{"formula": "HfWS₂Te₂", "sg": "P-3m1", "xc": "r2SCAN+rVV10", "mean density of states in a window of roughly ±0.4 eV centred on E_F [states/eV per atom]": 0.455}
{"formula": "Pb₂SrTe₃", "sg": "P-3m1", "xc": "LDA", "stiffness matrix element C13 [GPa]": 36.82, "stiffness matrix element C33 [GPa]": 66.06, "stiffness matrix element C44 [GPa]": 42.20, "ν_H": 0.267, "polycrystalline longitudinal elastic wave velocity v_l [km s⁻¹]": 3.300, "shear sound speed (polycrystalline) [km s⁻¹]": 1.860}
{"formula": "NiMnCeGe₂", "sg": "I-4m2", "xc": "r²SCAN", "remark": "doubtful: the average over energy may be far from the value at the Fermi level itself, and can even change the other way", "mean density of states in a window of roughly ±0.2 eV centred on E_F [states/eV per atom]": 1.129, "spin polarization near E_F [%]": 63.10}
{"formula": "Mg4Pt2Ag", "sg": "R-3m", "xc": "r²SCAN", "ΔH_f [eV atom⁻¹]": -0.66}
{"formula": "NiTmGe", "sg": "P6₃/mmc", "xc": "HSE06", "remark": "doubtful", "cell volume per atom [A^3/atom]": 17.5}
{"formula": "C6N6O3", "sg": "P21", "xc": "LDA", "theoretical electronic band gap [eV]": 2.57}
{"formula": "WVHf₂C₄", "sg": "C2/m", "xc": "r²SCAN", "ΔH_f [eV atom⁻¹]": -0.71}
{"formula": "C18H12N6NiS4", "sg": "P-1", "case": "at 1 GPa", "xc": "HSE06+D3(BJ)", "theoretical minimum direct band gap [eV]": 2.138}
{"formula": "Pd₃Co₃Fe", "sg": "Imm2", "case": "under 12 GPa", "xc": "PBEsol+DMFT", "largest lasting magnetic moment of any d shell in the paramagnetic regime [μ_B]": 2.434, "largest instantaneous d-shell moment m_inst [μ_B]": 2.716}
{"formula": "MgCs₂H₄", "sg": "I4/mmm", "xc": "AM05", "bulk elastic modulus [GPa]": 15}
{"formula": "perovskite potassium zinc fluoride", "case": "ε_biax = +2.4% in the (110) plane, all other strains zero", "lab value": "unstrained KZnF3 (Pm-3m): static permittivity 8.85", "xc": "PBEsol", "ε(0)": 11.7}
{"formula": "AgNCO", "sg": "R3m", "xc": "PET-MAD-S 1.6 (machine-learned potential)", "remark": "without LO-TO splitting", "ω_max(Γ) [cm^-1]": 2192}
{"formula": "Fe₅Ta₄Sc", "sg": "P4/mmm", "xc": "MS-B86bl", "cell volume per atom [A^3/atom]": 14.3}
{"formula": "ZnPd₄La", "sg": "F-43m", "xc": "PBEsol", "ΔH_f [eV atom⁻¹]": -0.59}
{"formula": "RhTa", "sg": "Pm-3m", "xc": "r²SCAN", "ΔH_f [eV atom⁻¹]": -0.25}
{"formula": "PdPt₃Mn", "sg": "Imm2", "xc": "PBEsol+DMFT", "remark": "not the ground state", "largest lasting magnetic moment of any d shell in the paramagnetic regime [μ_B]": 3.829, "largest instantaneous d-shell moment m_inst [μ_B]": 3.950}
{"formula": "Sc₆SiC", "sg": "P2/m", "xc": "r²SCAN", "remark": "doubtful: the average over energy may be far from the value at the Fermi level itself, and can even change the other way", "mean density of states in a window of roughly ±0.2 eV centred on E_F [states/eV per atom]": 1.119}
{"formula": "CuK₄RbAs₂", "sg": "R-3m", "case": "in the RbK₄CuSb₂ lattice", "xc": "PET-MAD-S 1.6 (machine-learned potential)", "bulk elastic modulus [GPa]": 10}
{"formula": "Zr₂BP", "sg": "Cmcm", "xc": "PET-OMat-S (machine-learned potential)", "bulk elastic modulus [GPa]": 128}
{"formula": "BiGaPt₂Hf₂", "sg": "P-4m2", "xc": "r²SCAN", "bulk elastic modulus [GPa]": 147}
{"formula": "PtCoFe", "sg": "P6₃/mmc", "case": "under 1.5 GPa", "xc": "PBEsol", "cell volume per atom [A^3/atom]": 12.4}
{"formula": "titanium orthosilicate", "sg": "Cmmm", "xc": "PBEsol", "remark": "doubtful", "average high-frequency dielectric constant": 5.740, "static refractive index n(0) averaged over directions": 2.396}
{"formula": "Al₃Pd₂RhY₂La", "sg": "Amm2", "case": "in the LaY₂RhPd₂Sn₃ lattice", "xc": "mBEEF", "mean density of states in a window of roughly ±0.2 eV centred on E_F [states/eV per atom]": 0.714}
{"formula": "PtHfSe₄", "sg": "P1", "case": "ordered Cm structure with 33% unlike-atom pairs", "xc": "r2SCAN+D3(BJ)", "cell volume per atom [A^3/atom]": 23.9}